Simulation summary

AlNiCu4 (space group P4/mmm, tetragonal) | DFT-HSE06 | energy of formation 0.0 eV per atom
Ti2PdAg (space group P4/mmm, tetragonal) | DFT-r2SCAN | energy of formation -0.2 eV per atom
Pd6Cu2AuZn3 (space group Cmmm) | MACE-MPA-0 (machine-learned potential) | energy of formation -0.4 eV per atom
Ga4AlSb3As2 (space group Imm2) | rev-vdW-DF2 (remark: doubtful: it includes the strain energy of another functional's geometry) | energy of formation -0.2 eV per atom
KLi2F3 (space group I4/mmm, tetragonal) | DFT-PBEsol | energy of formation -2.9 eV per atom
Tl4Au4Se2TeS (space group Imm2) | DFT-HSE06 | energy of formation -0.3 eV per atom
silicon ditelluride (space group Ibam, orthorhombic) | rVV10 | energy of formation 0.0 eV per atom
chalcopyrite beryllium silicon nitride (space group I-42d, tetragonal) | SOGGA | energy of formation -1.4 eV per atom
HfTeS4 (space group C2/m, monoclinic) | rVV10 | energy of formation -0.9 eV per atom
RuWN (space group Imma, orthorhombic) | r²SCAN+SOC | energy of formation 0.1 eV per atom
YPdZn (space group Cmcm, orthorhombic) | PET-OMAD-S (machine-learned potential) | energy of formation -0.7 eV per atom
ScBi3S6 (space group R-3, rhombohedral) | SOGGA | energy of formation -0.7 eV per atom
TiTa5C6 (space group P-3m1, trigonal) | PET-OMat-S (machine-learned potential) | energy of formation -0.7 eV per atom
KAgH3 (space group I4/mmm) | DFT-HSE06 | energy of formation 0.0 eV per atom
zinc metagermanate (space group C2/m, monoclinic) | mBEEF (remark: doubtful: it includes the strain energy of another functional's geometry) | energy of formation -1.7 eV per atom
Bi8Pd3Rh (space group C2/m, monoclinic) | r²SCAN+D3(BJ)-ATM | energy of formation -0.2 eV per atom
MgZn3CdTe5 (space group P1, triclinic) | DFT (LDA) (remark: doubtful: it includes the strain energy of another functional's geometry) | energy of formation -0.5 eV per atom
SnGe2SiTe8 (space group P-4, tetragonal) | LAK (remark: doubtful: it includes the strain energy of another functional's geometry) | energy of formation 0.0 eV per atom
TaZr3C2N2 (space group P-6m2, hexagonal) | DFT (LDA) (remark: doubtful: it includes the strain energy of another functional's geometry) | energy of formation -1.6 eV per atom
KGeSb (space group P3m1, trigonal) | DFT-r2SCAN | energy of formation -0.3 eV per atom
CaLaZn4 (space group Imm2, orthorhombic) | DFT-PBEsol | energy of formation -0.3 eV per atom
Fr2MgZnI6 (space group P-3m1, trigonal) | DFT-HSE06 | energy of formation -1.3 eV per atom
Cd2B (space group P-3m1, trigonal) | OFR2 | energy of formation 0.2 eV per atom
Cs2Rb2Li2BiSb (space group Pm, monoclinic) | r²SCAN+D3(BJ)-ATM | energy of formation -0.6 eV per atom
Ta4Si3GeS4 (space group I-42m) | TM (remark: doubtful: it includes the strain energy of another functional's geometry) | energy of formation -0.7 eV per atom
Sn3Ge3Si2 (space group R3m, rhombohedral) | DFT (LDA) (remark: doubtful: it includes the strain energy of another functional's geometry) | energy of formation 0.1 eV per atom
HfNbS2Te2 (space group P3m1, trigonal) | DFT-r2SCAN (remark: doubtful: it includes the strain energy of another functional's geometry) | energy of formation -1.1 eV per atom
wurtzite mercury(II) sulfide | RPA@r²SCAN | energy of formation -0.2 eV per atom [experimental value: HgS (P3121): formation enthalpy = -58.2 kJ/mol (298 K, red form)]
Sr2ZnO2Br2 (space group C2/m, monoclinic) | DFT-HSE06 | energy of formation -2.3 eV per atom
Ti4CuGaC2 (space group P-6m2, hexagonal) | SevenNet-0 (machine-learned potential) | energy of formation -0.7 eV per atom
AgIn2Sn (space group Cm, monoclinic) | DFT-HSE06 (remark: doubtful: it includes the strain energy of another functional's geometry) | energy of formation 0.1 eV per atom
Zr2W3N5 (space group P-6m2) | MS-PBEl (remark: doubtful: it includes the strain energy of another functional's geometry) | energy of formation -0.6 eV per atom